optB88-vdW//rev-vdW-DF2 run on reaction HfCpNCl2* → HfCpNCl* + Cl* on Hf/N-terminated HfN(100) (remark: this method puts whole depositions too far uphill) finished: ΔE of reaction with adsorbates at infinite separation = -0.23 eV
optB88-vdW//rev-vdW-DF2 run on AlHF* → AlF* + H* step on Al-terminated D0₂₃-ZrAl3(110) (remark: this method puts whole depositions too far uphill) finished: ΔE of reaction with adsorbates at infinite separation = 0.26 eV
HISS run on hexagonal lanthana, C-on-La substitution, net magnetization 1 μB (q = -2), 2 μB (q = -3), metastable geometry for q = -3 (remark: it has rearranged away from the named sites; one charge is never the lowest (negative U); the same atoms are lower as another defect; the host also self-traps holes; such values missed their lab check) finished: Eem^vert (h⁺ capture, initial q = -3) = 4.49 eV
HSE06 run on 4H-silicon carbide, complex formed by a Cl-on-C substitution and a Sc-on-Si substitution, 4H polytype, charge +1, spin 1/2, on the quasi-cubic site of C and the quasi-cubic site of Si, about Cs symmetry, nucleus: Si with 4 C at 1.88 to 1.90 Å, 3.31 Å from the atom with the most spin (remark: the isotropic part lacks core polarization) finished: isotropic hyperfine constant a(²⁹Si) = -82.2 MHz, anisotropic ²⁹Si hyperfine constant b (A∥ = a + 2b) = -2.14 MHz
DD-PBE0 on HSE06 geometries run on hafnon (hafnium silicate), Cu-on-Hf substitution, charge -2, spin 1/2, about C2v symmetry, nucleus: O with 1 Si at 1.63 Å and 2 Hf at 2.10 to 2.31 Å, 4.52 Å from the atom with the most spin, mean of 2 alike finished: isotropic ¹⁷O HFCC = -1.68 MHz, anisotropic part b of the ¹⁷O hyperfine interaction (A∥ = a_iso + 2b) = -0.56 MHz, ¹⁷O NQCC = -2.99 MHz, net unpaired spin inside the atomic Voronoi polyhedron = 0.003 electrons
rev-vdW-DF2 run on atomic H on CH3-precovered Ru(10-15) (7.4 CH3/nm²), lateral cell area: 1.35 nm² finished: net Bader charge of the adsorbate = -0.23 e, Δφ on adsorption = 0.00 eV, maximum harmonic vibrational wavenumber of the adsorbate = 1153 1/cm
ωB97M-V/SMD//B3LYP-D4 run on aqueous cleavage of the Si-H bond of SiH-H on an edge of a ten-atom cage cut from silicon and capped with H, as on a (100) face (a cluster model of silicon) by acid hydrolysis with H3O⁺, explicit solvation by 3 extra waters, 1 molar etchant, direct channel, not via an adduct (remark: this method missed its lab check; probably too high, as the hydronium must stay beside the bond) finished: Gibbs free energy barrier at 25 °C (largest rise from the reactants or any preceding minimum) = 135.0 kJ/mol, per-bond log10 TST rate (rate in s⁻¹) for 1 M etchant at T = 25 °C = -10.9, log k2 (Eyring, per bond, k2 in M⁻¹ s⁻¹, 25 °C, infinite dilution) = -10.9
PBEsol run on Zr-doped wurtzite ZnO with Zr on 2.08% of cation sites and charge-compensating vacancies on 2.08% of cation sites, no applied stress, one quasirandom Zn46ZrO48 supercell, lowest-energy route found for polarity inversion of 48 f.u., path unconstrained (remark: not checked against measurements) finished: polarization reversal barrier = 48.0 meV per formula unit
r²SCAN+rVV10 run on freestanding (0001)-oriented film of wurtzite ZnO (P63mc, 6 cation layers thick), 2×2 in-plane supercell, A = 36 Å², 2 OH⁻ added to the positive termination and an equal number of H⁺ to the negative one (remark: not checked against measurements; sensitive to the arrangement of H; the k-mesh can miss a band edge) finished: ionisation energy EI on the P+ side = 4.25 eV, IP (P⁻ surface) = 4.78 eV, electron affinity (EA) on the face with positive polarisation charge = 2.92 eV, electron affinity E_vac − EC on the side with negative bound polarization charge = 3.45 eV, theoretical Eg (counting any surface states) = 1.3 eV
r²SCAN run on a-InZnO (In:Zn = 1:3), In atom (bonded to 5 O; 2.45 Å from the defect) at an O vacancy (charge +2; the missing O was bonded to 2 In and 1 Zn; nearest metals In at 2.4 Å, In at 2.4 Å, Zn at 2.7 Å, Zn at 3.0 Å and Zn at 3.4 Å) (remark: not checked against measurements; a learned potential made the glass; without the cell's charged background, about 0.2 eV higher per unit of positive charge; with the core hole its sign may differ) finished: initial-state chemical shift of the In 1s binding energy from its mean in the defect-free film = 0.42 eV, In 1s binding energy shift without final-state effects, relative to the same atom in the absence of the defect = 0.27 eV
optB86b-vdW run on bilayer of PtSSe (Se-Pt-S from the bottom) on H-MoTe2 sliding from AbA BcA to AbA CaB stacking, site order bottom to top, uppercase = anion, coherently strained layers (remark: not checked against measurements) finished: lattice constant = 3.569 angstrom, change in the potential step ΔV = V(vacuum above) − V(vacuum below) = 148.5 mV, switchable 2D polarization (half the absolute change in out-of-plane dipole moment per unit area) = 0.657 pC/m
PBEsol run on Nb at the Rh(111)/TiN(111) coincidence interface with Ti-terminated TiN, one solute per 1.00 nm² of interface, lattice-matched at 16:13 surface cells with a 13.9° twist, mismatch strain of -0.4% and -0.4% taken up by TiN (remark: the same calculation in r2SCAN missed its lab check; an idealized interface, with no sites tried inside the TiN; the conductor would break within itself first) finished: Δ(2γ_int) per solute atom in the Rice-Wang model, solute on the Rh fracture surface (negative = embrittling) = -0.40 eV
DLPNO-CCSD(T)/CBS//B3LYP-D4 plus ωB97M-V/SMD solvation run on the aqueous cleavage of the Si-N bond of SiF3-NHCH3 (a cluster model of SiCN) by acid hydrolysis with H3O⁺, 3 further explicit waters, etchant at 1 mol/L, associative path (remark: this method missed its lab check; the change with temperature is unreliable; probably too high, as the hydronium must stay beside the bond; ωB97M-V's Si-N barriers are far below those from measured etch rates) finished: per-bond log10 TST rate (rate in s⁻¹) for 1 M etchant at T = 80 °C = 3.6, per-bond log10 TST rate (rate in s⁻¹) for 1 M etchant at T = 160 °C = 4.8
LC-ωPBE-D3(BJ)/SMD//B3LYP-D4 run on aqueous cleavage of the Ge-Ge bond of Ge(OGeH3)(GeH3)2-GeH3 (a cluster model of germanium under its native oxide) by water, 3 additional explicit water molecules, pure water, associative mechanism (remark: this method missed its lab check; in ωB97M-V/SMD it lies below a neighboring minimum, so is no barrier from that side) finished: free energy of TS1 (Ge–O formation with H transfer) relative to the isolated reactants at 25 °C = 135.3 kJ/mol, Gibbs energy ΔG of transition state 3 (hydrogen transfer step) with respect to infinitely separated reactants at 25 °C = 133.4 kJ/mol
r²SCAN on HSE06 geometries run on rutile germania (P42/mnm, #136), Cd-on-Ge substitution, charge -1, spin 1/2, about D2h symmetry, nucleus: Ge with 6 O at 1.83 to 1.93 Å, 2.92 Å from the atom with the most spin, mean of 2 alike finished: CQ(⁷³Ge) = -27.6 MHz, net unpaired spin inside the atomic Voronoi polyhedron = -0.003 electrons
HSE06 ΔSCF on r²SCAN geometries run on amorphous multicomponent oxide with In, Ga and Zn cations in a mole ratio of 3:2:1, O atom (neighbours Ga at 2.08 Å (which has 6 O), In at 2.12 Å (6 O), Ga at 2.19 Å (5 O), In at 2.28 Å (6 O); 3.9 Å from the defect) at interstitial H (charge -1; as H on metal; nearest metals Ga at 1.7 Å, Ga at 1.9 Å, Ga at 2.8 Å, Ga at 2.9 Å and In at 3.3 Å) (remark: not checked against measurements; a learned potential made the glass; usually not the lowest form at this charge; without the cell's charged background, about 0.2 eV higher per unit of positive charge) finished: core-electron binding energy shift ΔCEBE of O 1s from the O mean in the defect-free film = -0.71 eV